In4P3As (space group R3m)
functional: DFT-HSE06
cell volume per atom: 26 Å3/atom